First-principles data

Cu4La2GeSbP2 in I212121
functional: MACE-MPA-0 (machine-learned potential)
formation energy from the elements: -0.65 eV/atom

Al6S2OSe6 in Imm2
functional: HSE06 hybrid DFT
formation energy from the elements: -1.23 eV/atom